Ti6Ga2BC (C2/m, #12) was studied in r2SCAN, where its mean C–neighbor distance (6 nearest neighbors) equals 2.125 Å and its mean B–neighbor distance (6 nearest neighbors) equals 2.178 Å.

Hf2Zr4B3C (C2, #5) was studied in r2SCAN, where its mean C–neighbor distance (6 nearest neighbors) equals 2.336 Å and its mean B–neighbor distance (6 nearest neighbors) equals 2.400 Å.

Nb4C3N (Fmm2, #42) was studied in r2SCAN, where its mean C–neighbor distance (6 nearest neighbors) equals 2.259 Å.